First-principles data

crystal; case; theory; remark; activation barrier (from an intermediate) [eV]; transition-state energy (relative to the separated reactants) [eV]; reverse barrier (from the adsorbed products) [eV]; overall barrier (largest rise from any state to a later one, desorption included) [eV]
amorphous SiO2 with 4.1 OH per nm²; reaction O-H* + SiMe3(NHSiMe3) → O-SiMe3* + SiMe3(NH2) (first ligand exchange), 1.45 nm² cell; r²SCAN+rVV10; "this method missed its lab check on barriers; one patch of a glass that a learned potential made"; 0.60; -0.60; 0.87; 0.66